First-principles data

We ran RPBE at r2SCAN's lattice on F on O's site next to a vacancy of Si in Si2N2O in Cmc21 (charge -2, C1 symmetry) and found that its fluorine–silicon bond distance in the defect center is 1.598 angstrom.
We ran r2SCAN+rVV10 on a surface F atom (bonded to Si, and to Hf of the adsorbate; 0.1 Å above the adsorbate-free surface's top heavy atom) beside intact adsorbed HfCp(NMe2)3 on F-covered Si(100)-p(2×1) with all dimers doubly occupied (one F per dimer Si) (coverage = 0.85/nm2) (remark: partly dissociated, with a bond stretched by over 18%; at best metastable, as a reacted form is lower) and found that its d(F–Si) is 1.91 angstrom and its distance from surface F to the bonded Hf atom of the adsorbate is 2.28 angstrom.